{"compound": "Ti3Ca2O8", "space_group": "C2/m, No. 12", "method": "r2SCAN+rVV10", "shear modulus [GPa]": 59, "Young's modulus [GPa]": 155}
{"compound": "V3NbO8", "space_group": "Cmmm, No. 65", "method": "r2SCAN+U", "shear modulus [GPa]": 117, "Young's modulus [GPa]": 301}
{"compound": "V4W5Mo2", "space_group": "C2/m", "method": "r2SCAN", "shear modulus [GPa]": 100, "Young's modulus [GPa]": 268}
{"compound": "Rh3HfB", "space_group": "Pm-3m, No. 221", "method": "r2SCAN", "shear modulus [GPa]": 111, "Young's modulus [GPa]": 289}
{"compound": "NbO(AsO4)", "space_group": "P4/nmm", "method": "r2SCAN", "shear modulus [GPa]": 53, "Young's modulus [GPa]": 136}
{"compound": "Ba3Lu2O7", "space_group": "I4/mmm", "method": "r2SCAN", "shear modulus [GPa]": 56, "Young's modulus [GPa]": 142}
{"compound": "BiIrO4", "space_group": "C2/c", "method": "r2SCAN", "shear modulus [GPa]": 67, "Young's modulus [GPa]": 166}
{"compound": "BeCd3O4", "space_group": "Pmn2_1, No. 31", "method": "r2SCAN", "shear modulus [GPa]": 31, "Young's modulus [GPa]": 86}